When BaMgAu2 in R-3m is calculated with SOGGA (remark: without LO-TO splitting), the highest zone-center phonon is 263 cm-1. We ran DFT-PBEsol on Ta8Al in I4/mmm (-1% biaxial strain in the (001) plane) (remark: without LO-TO splitting) and found that its highest zone-center phonon is 313 cm-1. When hafnium tin oxide (Hf₃SnO₈) in P-43m is calculated with HSE12s+SOC (remark: without LO-TO splitting), the highest zone-center phonon is 767 cm-1. When Sc₂SeP in R-3m is calculated with DFT-PBEsol (remark: without LO-TO splitting), the highest zone-center phonon is 349 cm-1. We ran PET-OMat-S (machine-learned potential) on Mg2CuAu4 in I4/mmm (remark: without LO-TO splitting) and found that its highest zone-center phonon is 263 cm-1. When Hf2TiNbN4 in P3m1 is calculated with MACE-MPA-0 (machine-learned potential) (remark: without LO-TO splitting), the highest zone-center phonon is 616 cm-1. When intermetallic WPt₃ in P4/mmm is calculated with PET-OMAD-S (machine-learned potential) (remark: without LO-TO splitting), the highest zone-center phonon is 195 cm-1. We ran DFT-PBEsol on barium lutetium vanadium oxide (Ba₂LuVO₆) in Fm-3m (remark: without LO-TO splitting) and found that its highest zone-center phonon is 765 cm-1. When intermetallic NbRhCoZn in I-4m2 (20 GPa) is calculated with DFT-r2SCAN (remark: without LO-TO splitting), the highest zone-center phonon is 269 cm-1. When intermetallic CuAg₂Al in I4/mmm (constrained to the CuAg₂In lattice) is calculated with DFT-PBEsol (remark: without LO-TO splitting), the highest zone-center phonon is 192 cm-1. When Al₂Te₂BrI in Cm is calculated with DFT (LDA) (remark: without LO-TO splitting), the highest zone-center phonon is 429 cm-1. When Cs₂CN₂ in C2/m is calculated with DFT-PBEsol (remark: without LO-TO splitting), the highest zone-center phonon is 1983 cm-1. We ran vdW-DF2 on In₃AlP₃Sb in R3m (remark: without LO-TO splitting) and found that its highest zone-center phonon is 305 cm-1. We ran DFT-PBEsol on InGa₃P₂Sb₂ in P3m1 (biaxial ε∥ = -1.5%, (0001) plane) (remark: without LO-TO splitting) and found that its highest zone-center phonon is 350 cm-1. When L11 PtCu in R-3m (+4.5% biaxial (11-20) strain at constant perpendicular cell length) is calculated with DFT-PBEsol (remark: without LO-TO splitting), the highest zone-center phonon is 181 cm-1. When BaSr₃AsGe₃ in Pmm2 is calculated with PET-MAD-S 1.6 (machine-learned potential) (remark: without LO-TO splitting), the highest zone-center phonon is 183 cm-1.